DFT results

1. a parallel bilayer of WSi2N4 sliding from AbBcBbA BcCaCcB to AbBcBbA CaAbAaC stacking, under a vertical pressure of 4 GPa, sites lettered from the bottom, anions in capitals: HSE06-D3(BJ) on r2SCAN+rVV10 geometries (remark: not checked against measurements) change in the electrostatic potential step (vacuum above minus below) -478.2 mV, switchable 2D polarization (half the magnitude of the change in the vertical dipole per area) 2.117 pC/m
2. an antiparallel bilayer of H-WTe2 on SnS2 sliding from AbC AcA to AbC BaB stacking, sites lettered from the bottom, anions in capitals, strained to a common lattice: DFT-LDA (remark: not checked against measurements; rough, as the gap is nearly or fully closed) change in the electrostatic potential step (vacuum above minus below) -33.4 mV, switchable 2D polarization (half the magnitude of the change in the vertical dipole per area) 0.148 pC/m, sliding barrier (out of AbC AcA stacking) 50.60 meV per unit cell, sliding barrier per area (out of AbC AcA stacking) 4.663 meV/Å², sliding barrier (out of AbC BaB stacking) 4.16 meV per unit cell, peak interlayer shear stress (out of AbC AcA stacking) 878 MPa